Ta2AsP (Imm2) by PBE -> formation energy from the elements -0.74 eV per atom
Rb2HfI5Cl (I4mm) by SevenNet-0 (machine-learned potential) -> formation energy from the elements -1.49 eV per atom
Li4MnVCo2P4 (I-42m) by PBE -> formation energy from the elements -0.68 eV per atom
Al4GeO8 (C2/m) by PBE+D3 (remark: doubtful: it includes the strain energy of another functional's geometry) -> formation energy from the elements -2.68 eV per atom
Si3GeN4O2 (P1) by LDA (remark: doubtful: it includes the strain energy of another functional's geometry) -> formation energy from the elements -1.75 eV per atom
Ge5Si7 (P3m1) by MACE-MPA-0 (machine-learned potential) -> formation energy from the elements 0.01 eV per atom
CuBi (P63/mmc) by PET-OMAD-S (machine-learned potential) -> formation energy from the elements 0.09 eV per atom
Tl3Cl2I (P-6m2) by PBEsol (remark: doubtful: it includes the strain energy of another functional's geometry) -> formation energy from the elements -0.85 eV per atom